Computed values

| Crystal | Case | Method | Remark | Result |
|---|---|---|---|---|
| amorphous In-Ga-Zn oxide (In:Ga:Zn = 2:1:3) | 12 Ga atoms, defect-free, quenched sample 4 | HSE06 on r²SCAN geometries | such values missed their lab check; a learned potential made the glass | mean absolute ⁷¹Ga quadrupolar coupling constant C_Q over all sites 15.5 MHz; mean absolute ⁷¹Ga quadrupolar coupling constant C_Q over the 10 sites coordinated by 4 O atoms 15.1 MHz |
| amorphous InGaO_x (In/Ga = 1/1) | defect-free | HSE06 on r²SCAN geometries | such values missed their lab check; a learned potential made the glass | gallium-71 mean absolute C_Q (max of 8 quenched samples) 18.2 MHz; 1σ variation of the mean ⁷¹Ga C_Q magnitude across 8 quenched samples 0.9 MHz |